Computed values

formula & symmetry & case & method & remark & result \\
\hline
Na₂Li₂PbSb₂ & R-3m & - & TASK & - & calculated E_g (direct) 1.725 eV \\
CuCoNiS₄ & Imma & neutral vacant copper site, supercell of 28 atoms & PBEsol+DMFT & - & maximum PM-phase persistent d-shell moment 0.064 μB; highest instantaneous on-site magnetic moment of the d electrons 1.316 μB \\
Mn₂Ga₂Ge (10-10) surface & P-3m1 & slab thickness = 10.6 Å & DFT-r2SCAN & doubtful & surface energy 1.18 J m⁻² \\
LaPtAs (110) surface & I4₁md & slab thickness = 4.5 Å & DFT-HSE06 & - & calculated E_gap 0.00 eV \\
cubic BAs & F-43m & Cl substituting for As, 1 in 27 & PET-MAD-S 1.6 (machine-learned potential) & - & substitution energy 2.38 eV \\
Y₄NbN₅ (110) surface & I4 & slab thickness = 10.6 Å & r²SCAN+SOC & - & D(E) averaged from about 0.2 eV below to about 0.2 eV above E_F 0.353 states/eV per atom \\
Ba₃SrAu₄Sn₄ & C2/m & - & PET-MAD-S 1.6 (machine-learned potential) & - & Debye temperature (elastic) 182.0 K \\
V₈Ga₂C₃N₃ & P-3m1 & boron dopant on a carbon site (site 1 of 2), dopant: B, 16.7% & DFT (LDA) & - & D(E) averaged from about 0.4 eV below to about 0.4 eV above E_F 0.620 states/eV per atom \\
Nb₆Mn₃O₁₁ & P-3m1 & neutral vacant oxygen site (next to 2 Mn and 2 Nb), 40-site supercell, all Δμ = 0 relative to the elemental phases & DFT-r2SCAN & not the ground state & E_form 5.69 eV \\
Ni₃MoAl₂B₄ & Cm & - & SOGGA & - & formation energy from the elements -0.29 eV per atom \\
BeZnCd₂SeTe₃ & Cm & - & DFT-r2SCAN & - & formation energy from the elements -0.54 eV per atom \\
ZrS & I4₁md & - & DFT-r2SCAN & - & unit cell dimension a 3.445 angstrom; lattice parameter c 12.06 angstrom \\
Nb₃Al₂C (001) surface & P4₁32 & slab thickness = 5.3 Å & r²SCAN+rVV10 & - & workfunction 3.85 eV \\
Ga₃As₂Sb (110) surface & Cmc2₁ & slab thickness = 12.1 Å & DFT-HSE06 & - & surface energy 0.50 J m⁻² \\
Rh₂PtIn & I4/mmm & - & DFT-r2SCAN & - & calculated E_gap 0.00 eV \\
Ba₂ZnNAs & P2₁/m & - & DFT-r2SCAN & - & volume per atom 26.2 Å3/atom \\
Y₂Sc₃GaN₆ (100) surface & C2/m & slab thickness = 20.6 Å & SCAN & - & E_vac − E_CBM 2.45 eV \\
TaNi (001) surface & P4/nmm & slab thickness = 5.8 Å & DFT-HSE06 & - & D(E) averaged from about 0.2 eV below to about 0.2 eV above E_F 0.921 states/eV per atom \\
GdFeC2 & Amm2 & - & HISS & - & D(E) averaged from about 0.2 eV below to about 0.2 eV above E_F 0.187 states/eV per atom; DOS spin polarization near E_F 2.47 %; maximum atom-resolved spin moment 6.997 μB \\
orthorhombic SrCuO₂ & - & arsenic dopant on an oxygen site (3-fold site), substitution level 1/16 & WC & - & D(E) averaged from about 0.4 eV below to about 0.4 eV above E_F 0.239 states/eV per atom \\
Ba₃Os₂RuRh₃P₆ & F222 & - & DFT-HSE06 & - & formation energy from the elements -1.09 eV per atom \\
RbLaS₂ (11-20) surface & R-3m & slab thickness = 8.5 Å & DFT (LDA) & doubtful: it includes the strain energy of another functional's geometry & surface energy 0.70 J m⁻² \\
LaRu₂B₂ (010) surface & Fddd & slab thickness = 4.5 Å & HSE03 & - & D(E) averaged from about 0.2 eV below to about 0.2 eV above E_F 0.504 states/eV per atom \\
LiCaUF₈ & I-4 & neutral vacant fluorine site (3-fold site), supercell of 33 atoms & DFT-r2SCAN & doubtful: the moment doesn't fit the electron count, so bands are partly filled on this k-mesh & net spin magnetic moment per cell 1.104 μB; maximum atom-resolved spin moment 1.467 μB \\
Sc3Si5 & P1 & neutral Si vacancy (3-fold site), 32-atom cell & v2-sregTM & - & D(E) averaged from about 0.4 eV below to about 0.4 eV above E_F 0.395 states/eV per atom \\
GaAl₄As₂Sb₃ & I-4m2 & germanium dopant on a gallium site, substitution level 1/5 & DFT-HSE06 & - & calculated largest energy gap near the Fermi level 1.078 eV; calculated energy gap between occupied and unoccupied states 0.000 eV \\
Pd₂Cu₇Al₂Sn & Imm2 & - & DFT-PBEsol & - & mean separation ⟨d⟩ between aluminum and its 12 closest neighbors 2.623 angstrom \\
TaWGe₂Si₂ (110) surface & P4/mmm & slab thickness = 11.6 Å & DFT-HSE06 & - & workfunction 4.35 eV \\
HfTaV₂Ge₂ & P4mm & neutral vacant tantalum site, supercell of 24 atoms & DFT-HSE06 & - & D(E) averaged from about 0.4 eV below to about 0.4 eV above E_F 0.391 states/eV per atom \\
Mo2P3 & P-6m2 & neutral Mo vacancy, 35-atom cell, P-rich & SevenNet-0 (machine-learned potential) & - & E_form 0.10 eV \\
SbAs₂Se₆ (110) surface & C2/c & slab thickness = 15.8 Å & DFT-HSE06 & - & workfunction 5.03 eV \\
Pt2CuAl & P4/mmm & Ag substituting for Cu, 1 in 8 & DFT-HSE06 & - & D(E) averaged from about 0.4 eV below to about 0.4 eV above E_F 0.172 states/eV per atom \\